Compound & Symmetry & Method & Resistivity × MFP, worst axis [×10⁻¹⁶ Ω m²] \\
\hline
CuY$_{6}$S$_{4}$ & Cmcm & r²SCAN & 36.6 \\